Calculated properties

formula  system  theory  ¹³C Fermi contact term a [MHz]  dipolar ¹³C hyperfine coupling constant T (A∥ = a_iso + 2T) [MHz]  atomic spin population (Voronoi partitioning) [electrons]
4H-silicon carbide  Ti at the Si position complexed with a vacant Si site, 4H polytype, charge -2, spin 1, on the hexagonal site of Si and the quasi-cubic site of Si, about Cs symmetry, nucleus: C with 3 Si at 1.83 Å, with the most spin, mean of 2 alike  DD-PBE0 on HSE06 geometries  57.6  22.9  0.521